r2SCAN+rVV10 run on H-saturated Ge(111) (one H bonded to each top Ge atom) after 1.6 HF per nm² have been adsorbed, removal of one surface atom as GeF2(g), 1.25 nm² surface cell (remark: not checked against measurements; a rebuilt layer, which a real surface needn't reach; an upper bound) finished: lowest removal energy found among the sites, with any ligands supplied by the surface = 2.84 eV
HSE06+D3(BJ)//r2SCAN+rVV10 run on a single Cl adatom on monolayer h-BN (remark: not checked against measurements) finished: energy change on adsorbing an isolated atom on the surface (negative if bound) = -0.503 eV
rev-vdW-DF2 run on a single Ga adatom on graphene (remark: the same calculation in r2SCAN+rVV10 missed its lab check on barriers) finished: hopping barrier along the easiest diffusion direction = 0.090 eV
r2SCAN-D4//ωB97X-D3(BJ) run on the product complex of the gas-phase protolysis MoH2Cl2 + H2 → MoH3Cl + HCl, triplet (remark: not checked against measurements) finished: relative enthalpy ΔH at 298 K (isolated reactants taken as zero) = 106.0 kJ/mol
PBE0-D3(BJ)/SMD//B3LYP-D4 run on NH3-induced splitting of TaO(OH)2-OTaO(OH)2 (Ta2O5 model cluster) at its Ta–O bond under aqueous conditions, microsolvated by 3 extra waters, 1 mol/L etchant, metal binds the entering ligand first (remark: this method missed its lab check; the metal has fewer neighbors than in many solids, so may react far more easily than its film; the metal may hold too few waters; ωB97M-V's barriers on metals are below measured ones; forms with a further bridge, which can be much lower, were left out) finished: Gibbs free energy barrier at 25 °C (largest rise from the reactants or any preceding minimum, including off-path minima) = 61.2 kJ/mol, log10 of the pseudo-first-order Eyring rate constant per bond in s⁻¹ at 25 °C and 1 mol/L etchant = 2.1
RPBE run on single Ta atom adsorbed at a close-packed step of Rh(100) (remark: the same calculation in r2SCAN+rVV10 missed its lab check on barriers) finished: upper-terrace surface diffusion activation energy, hop mechanism = 1.320 eV, migration barrier along the step bottom, by hopping = 0.832 eV, step-descent barrier by hopping, from the upper step edge = 1.887 eV, ΔEES for the hopping mechanism, ETS(descent) − ETS(terrace) = 0.857 eV, step-descent barrier by exchange, from the upper step edge = 0.617 eV, Ehrlich–Schwöbel barrier via atomic exchange (saddle-point energy at the step minus that on the terrace) = -0.413 eV
r2SCAN+rVV10 run on OH-terminated amorphous InGaZnO4 (6.9 OH nm⁻²), surface Ga atom (bonded to 4 O, and to O of the adsorbate; 1.0 Å below the adsorbate-free surface's top heavy atom) beside the adsorbed product of the step O-Ti(OiPr)3* + H2O → O-Ti(OH)(OiPr)2* + iPrOH (earlier: Ti(OiPr)4 binds at O-H and loses OiPr as iPrOH), 0.86 nm⁻² coverage (remark: one small patch, and a learned potential made the glass; the surface is metastable, as it has a lower form; the product may have lower forms) finished: min. Ga-O bond distance = 1.86 Å, max. Ga-O bond distance = 1.98 Å, d(Ga–O_ads) = 1.93 Å
HISS run on oxygen interstitial near the heterointerface of an amorphous Al2O3 film on amorphous SiO2, d = 0.1 Å from interface 2 into a-SiO2, first shell: 1 Al / 1 O (charge +1), 3 Al (charge -2) (remark: one site in one model; shallow levels aren't counted) finished: equilibrium charge state for EF = E_VBM of a-Al2O3 = 1 e, defect charge state with the Fermi level at the conduction band edge of amorphous Al2O3 = -2 e
r2SCAN+rVV10 run on initially clean (10-10) surface of GaN after 2.0 N per nm² have each been replaced by 3 F, reaction N(surface) + 3/2 F2(g) → 3 F(surface) + 1/2 N2(g), 0.99 nm² surface cell (remark: not checked against measurements) finished: mean reaction energy between zero coverage and this coverage = -11.42 eV
r2SCAN run on amorphous In-Ga-O with In:Ga = 1:2, Ga atom (bonded to 4 O; 3.63 Å from the defect) at an O vacancy (charge 0; the missing O was bonded to 1 In and 2 Ga; nearest metals In at 1.7 Å, Ga at 1.8 Å, Ga at 2.8 Å, Ga at 3.1 Å and In at 3.3 Å) (remark: not checked against measurements; a learned potential made the glass; includes a lasting rearrangement of the glass; with the core hole its sign may differ) finished: Ga 1s binding energy shift without final-state effects, relative to the Ga average in the defect-free film = 0.14 eV, initial-state Ga 1s core-level binding energy shift relative to the same atom in the defect-free structure = 0.01 eV
PBEsol (partly with r2SCAN force constants) + T-matrix and Boltzmann transport run on beta-Ga2O3 [C2/m], niobium dopant on a gallium site, octahedral Ga site, charge state +1, 1 unpaired electron, no phonon–free-carrier scattering, 1×10²⁰ cm⁻³ (remark: the same calculation in r2SCAN missed its lab check on dopants that give free carriers; the defect's scattering is probably a little low; leaves out scattering by the defect's spin or reorientation; the longest shear waves are probably too slow) finished: average rate of phonon scattering by defects at 1 THz from bond-stiffness changes alone = 0.10 ns⁻¹
DD-RSH-CAM run on CuAu-ordered Ga0.5Al0.5As, manganese dopant on an aluminum site, ordered alloy finished: dNN(Mn–As) at q = 0 = 2.53 Å, off-center displacement of Mn (charge state 0) = 0.00 Å, dNN(Mn–As) at q = -1 = 2.54 Å, off-center displacement of Mn (charge state -1) = 0.01 Å
rev-vdW-DF2 run on NiCp(NO) adsorbed on Si-terminated NiSi2(111) precovered with 15.6 Ni per nm², 1.15 nm² cell (remark: this method missed its lab check on clean surfaces; it binds differently on the clean surface) finished: change in E_ads with respect to the pristine surface (positive = less strongly bound) = -1.04 eV
r2SCAN+rVV10 run on a shorted capacitor of polar (Pca21) Hf0.5Zr0.5O2 (001) on Ti-ended TiN(111) and under Pd(111), 8 cation planes thick, ordered alloy, rock-salt TiN and fcc Pd strained to fit the film, abrupt single-domain model, polarization counted from cubic fluorite, polarized away from the top interface, planes counted from the interface that the polarization points away from (remark: not checked against measurements; the top electrode is strained by up to 5.4%; the film became distorted at an interface) finished: N(EF) in cation plane 1 = 0.051 per eV per cation, N(EF) in cation plane 2 = 0.0036 per eV per cation, N(EF) in cation plane 3 = 0.00030 per eV per cation, N(EF) in cation plane 4 = 4.3e-05 per eV per cation, N(EF) in cation plane 5 = 0.00029 per eV per cation, N(EF) in cation plane 6 = 0.0057 per eV per cation
r2SCAN molecular dynamics run on initially bare α-quartz SiO2(0001), closed by siloxane bridges, then modified (added HF: 4.9 per nm²), recoil ejection of Si(OH)2 from the surface, kick along the outward normal to the group Si(OH)2 as a whole, which has 2 Si-O bonds to the surface and whose Si lies 1.32 Å below the highest atom, 1.44 nm² cell at 0 K (remark: not checked against measurements; may be off, as the trajectory didn't conserve energy well; the threshold for a recoil of one of its atoms alone could be quite different) finished: minimum recoil energy for the Si to leave as SiO(OH)2 = 18.6 eV
PBEsol on HSE06 geometries run on ordered Hf0.5Zr0.5O2 [Pc], gallium dopant on a hafnium site adjacent to a hydrogen interstitial, polar orthorhombic phase, Hf and Zr in alternate (001) planes, charge -1, spin 1/2, about C1 symmetry, nucleus: Hf with 7 O at 2.05 to 2.25 Å, 3.39 Å from the atom with the most spin (remark: this charge is never the stable one) finished: Voronoi spin population of the atom = 0.004 electrons
r2SCAN run on interstitial H near the interface of HfO2 on In-terminated InAs(001), 4.7 Å into the amorphous HfO2 from interface 2, the lower cation-terminated (001) face of InAs against HfO2, bonded to 1 O at charge +1, bonded to 2 Hf at charge -1, Fermi level at the VBM of InAs, against H2 molecules (remark: one site in one model; not checked against measurements) finished: formation energy, charge state +1 = -0.24 eV, formation energy, charge state 0 = 2.19 eV, formation energy, charge state -1 = 1.52 eV
HSE06 ΔSCF run on HfO2/SiO2 on s-Si0.75Ge0.25(001) (pseudomorphic to Si), Si atom (bonded to 2 H at 1.48 to 1.49 Å, 1 O at 1.64 Å and 1 Ge at 2.39 Å; bonded to the added H; 0.1 Å into the amorphous SiO2 from the Si0.75Ge0.25/SiO2 interface at the channel's lower face) at interstitial H (charge +1; 1.4 Å into the amorphous SiO2 from the Si0.75Ge0.25/SiO2 interface at the channel's lower face) in a stack (remark: atoms' shifts narrowly missed their lab check; one small model of the interface; the alloy is an ordered stand-in; not converged with the cell's size; the frozen core made Si's shifts 12% too large in test molecules) finished: ΔEB(Si 2p) relative to the same atom in the defect-free system = 0.45 eV
r2SCAN on r2SCAN+rVV10 geometries run on bare cubic TaN(100), distorted, N atom (bonded to 2 C and Ta, and to Ta of the surface; N-C 1.47 Å, N-Ta 2.27 Å, N-surface Ta 2.33 Å) of intact adsorbed Ta(NMe2)5, coverage 0.65 per nm² (remark: the thin slab distorts; the surface is metastable, as it has a lower form; partly dissociated, with a bond stretched by over 18%) finished: ground-state Bader charge of N = -1.28 e, N Bader charge (core-hole state, incl. hole charge) = -1.20 e, number of electrons gained by the adsorbate on core-hole formation from Bader analysis, which overestimates the charge transfer = 0.64
rev-vdW-DF2//r2SCAN+rVV10 run on NH2/NH-terminated β-Si3N4(10-10) (4.5 NH2/nm², 4.5 NH/nm²), etch step (*N)2Si(OH)2 + H2O(g) → (*N)Si(OH)3 + *NH (H2O breaking the Si-N back bond; once the site has reacted with 1 H2O), 1.32 nm² surface cell (remark: not checked against measurements) finished: energy change on adsorption of the intact reactant (negative if bound) = -0.63 eV, ΔE_rxn from isolated reactants to product = -0.11 eV, reaction energy at the most favourable site found (product relative to separated reactants) = -0.39 eV
PBEsol run on Mg monomer on Ru(10-10) finished: closest Ru separation at the energetically most favourable adsorption site = 2.72 Å, height h at the preferred adsorption site, above the top atom of the clean surface = 1.68 Å, q_Bader at the most stable adsorption site = 1.24 e, unsigned Hirshfeld spin moment of the adatom in its ground-state adsorption site = 0.00 μ_B
r2SCAN-D4//ωB97X-D3(BJ) run on homogeneous gas-phase step Pt(2,4-pentanedionate)2 + CH3 ⟶ Pt(CH3C(O)CHC(CH2)O)(2,4-pentanedionate) + CH4, acac: acetylacetonate (remark: the same calculation in ωB97M-V missed its lab check on transition metals' reaction enthalpies) finished: ΔH_rxn at 298 K = -51.3 kJ/mol
G0W0@ωB97X-D3(BJ)//ωB97X-D3(BJ) run on gaseous OCH3, name: methoxy radical (remark: not checked against measurements) finished: ionization energy of occupied level 1, counted from the highest, degenerate levels grouped = 11.0 eV, ionization energy of occupied level 2, counted from the highest, degenerate levels grouped = 11.7 eV, ionization energy of occupied level 3, counted from the highest, degenerate levels grouped = 12.8 eV, ionization energy of occupied level 4, counted from the highest, degenerate levels grouped = 15.1 eV, ionization energy of occupied level 5, counted from the highest, degenerate levels grouped = 15.6 eV, ionization energy of occupied level 6, counted from the highest, degenerate levels grouped = 15.8 eV
HISS run on C DB with three Si nearest neighbours near the interface of SiO2/4H-SiC, polar faces, 0.8 Å into the 4H-SiC from interface 2, the C face, (000-1), of 4H-SiC against SiO2, total charge +1, reaction: C-H → bare C + H in a nearby bond (remark: one path at one site in one model; the products have a lower arrangement; the same calculation in HSE06 missed its lab check) finished: energy of the final state relative to the neutral passivated site alone and a hole at the valence edge of 4H-SiC = 2.22 eV